ScPt₂Si [Cmcm, no. 63], structure optimized with r2SCAN, axes chosen so that b > c > a | HSE | ballistic conductance per unit area across the (111) plane 0.422 ×10¹⁵ S/m²
Mo₂RuB₂ [Pnnm, no. 58], r2SCAN cell and atomic positions, with b > a > c | LAK | ballistic conductance per unit area across the (001) plane 0.787 ×10¹⁵ S/m² | ballistic conductance per unit area across the (100) plane 0.459 ×10¹⁵ S/m² | ballistic conductance per unit area across the (010) plane 0.658 ×10¹⁵ S/m² | ballistic conductance per unit area across the (110) plane 0.554 ×10¹⁵ S/m² | ballistic conductance per unit area across the (101) plane 0.736 ×10¹⁵ S/m² | ballistic conductance per unit area across the (011) plane 0.770 ×10¹⁵ S/m²
palladium silicide (Pd₂Si) [P6̄2m, no. 189] | TASK (remark: not checked against measurements) | ballistic conductance per unit area across the (0001) plane 0.482 ×10¹⁵ S/m² | ballistic conductance per unit area across the (101̄0) plane 0.363 ×10¹⁵ S/m² | ballistic conductance per unit area across the (112̄0) plane 0.372 ×10¹⁵ S/m² | ballistic conductance per unit area across the (101̄1) plane 0.445 ×10¹⁵ S/m² | ⟨G/A⟩ in the ballistic limit, averaged over all plane normals 0.405 ×10¹⁵ S/m²
B2 LuAu, relaxed using the r2SCAN functional | r²SCAN | ballistic conductance per unit area across the (001) plane 0.609 ×10¹⁵ S/m² | ballistic conductance per unit area across the (110) plane 0.690 ×10¹⁵ S/m² | ballistic conductance per unit area across the (111) plane 0.733 ×10¹⁵ S/m²
L12 NbRh₃, relaxed using the r2SCAN functional | LAK | ballistic conductance per unit area across the (001) plane 0.805 ×10¹⁵ S/m² | ballistic conductance per unit area across the (110) plane 0.772 ×10¹⁵ S/m² | ballistic conductance per unit area across the (111) plane 0.781 ×10¹⁵ S/m²
NbNiSi [Pnma, no. 62], DFT-r2SCAN optimised structure, b_0 < a_0 < c_0 | r2SCAN with spin–orbit coupling | ballistic conductance per unit area across the (111) plane 0.387 ×10¹⁵ S/m²
BaMg2Ge2 [I4/mmm], r2SCAN structure | LAK | ballistic conductance per unit area across the (001) plane 0.0963 ×10¹⁵ S/m² | ballistic conductance per unit area across the (100) plane 0.0970 ×10¹⁵ S/m² | ballistic conductance per unit area across the (110) plane 0.102 ×10¹⁵ S/m² | ballistic conductance per unit area across the (101) plane 0.0991 ×10¹⁵ S/m² | ballistic conductance per unit area across the (111) plane 0.102 ×10¹⁵ S/m²
HfPtGa [P6̄2c, no. 190], relaxed using the r2SCAN functional | LAK | ballistic conductance per unit area across the (0001) plane 0.299 ×10¹⁵ S/m² | ballistic conductance per unit area across the (101̄0) plane 0.113 ×10¹⁵ S/m² | ballistic conductance per unit area across the (112̄0) plane 0.117 ×10¹⁵ S/m² | ballistic conductance per unit area across the (101̄1) plane 0.214 ×10¹⁵ S/m²